Crystal; Space group; System; Method; Remark; Result; observed
MgSnSb2; R3m; In substituting for Sn, 1 in 7; GGA-PBEsol; doubtful; near-Fermi-level density of states (DOS, window half-width ≈ 0.4 eV) 0.244 states/eV per atom; -
YBiGa2O6 (yttrium bismuth gallium oxide); R3, rhombohedral; neutral native O interstitial, 30-atom supercell, elemental reference states; GGA-PBE; -; defect formation energy 1.5 eV; -
Y2TaNbO8 (yttrium tantalum niobium oxide); C2, monoclinic; F-on-O substitution (site 4 of 4), substituted fraction x = 1/16; SevenNet-l3i5 (machine-learned potential); -; ΔE_sub 0.5 eV; -
WMoO6 (tungsten molybdenum oxide); P4mm, tetragonal; neutral vacant W site, 32 atoms per supercell; HSE06 hybrid DFT; doubtful: the cell's symmetry or starting geometry may have kept it from a lower structure; "theoretical maximum bandgap in the neighbourhood of the Fermi energy 1.757 eV; theoretical E_LUMO − E_HOMO 0.332 eV"; -
C1 Ge2 O2; I-4m2, tetragonal; neutral vacant O site, -0.5% biaxial strain in the (001) plane of the ordered structure, 25-atom supercell, referenced to the pure elements; r2SCAN meta-GGA; doubtful: it includes the strain energy of another functional's geometry; defect formation energy 3.7 eV; -
NaCl-type thallium monoiodide; -; (110)-oriented surface, 12.6 Å thin film; PBE0@PBE; -; ionization potential 6.2 eV; TlI (Cmcm): ionisation energy = 5.6 eV (p-type)
LaCu2Si2; I4/mmm; (100) surface, 6.2 Å film; r2SCAN meta-GGA; doubtful: it includes the strain energy of another functional's geometry; surface energy σ 1.6 J/m²; -
Hf-Sc-W-Mo compound HfScW2Mo2; Imm2, orthorhombic; -; optB88-vdW; -; ΔE_f -0.1 eV per atom; -
InGa2P3 (indium gallium phosphide); Imm2, orthorhombic; (010)-oriented surface, 17.7 Å thin film; GGA-PBE; -; EA 4.2 eV; -
NiSi2; Fm-3m; (111) surface, 18.7 Å film; RPBE; -; near-Fermi-level density of states (DOS, window half-width ≈ 0.2 eV) 0.306 states/eV per atom; -
TiP-type zirconium monoarsenide; -; Sn-on-As substitution (site 2 of 2), substituted fraction x = 1/16; r2SCAN meta-GGA; doubtful: it includes the strain energy of another functional's geometry; ΔE_sub 1.9 eV; -
Ge1 Si2 Sn1; P3m1, trigonal; neutral Si on the Ge site, 36-atom supercell, elemental reference states; PET-OMAD-S (machine-learned potential); -; defect formation energy 0.1 eV; -
MgCdZnO3 (magnesium cadmium zinc oxide); P3m1, trigonal; neutral vacant Cd site, 24 atoms per supercell; GGA-PBEsol; -; "total spin magnetic moment of the cell 2 μ_B; maximum local spin moment 0.225 μ_B"; -
As2 In3 N1; P3m1, trigonal; S-on-As substitution (site 2 of 2), dopant: S, 25%; GGA-PBEsol; -; "cell parameter a 4.026 Å; unit-cell parameter c 10.07 Å; mean dopant–neighbour distance over the 4 closest atoms 2.620 Å; relative change in mean atomic volume -0.256 %"; -
Ni-Cd-Sn compound NiCdSn2; P-3m1, trigonal; (10-10)-oriented surface, 14.6 Å thin film; vdW-DF2; -; surface energy σ 0.5 J/m²; -
Ga3 N1 P2; Cmc2_1, orthorhombic; -; HSE06@PBE; -; theoretical bandgap energy 2.4 eV; -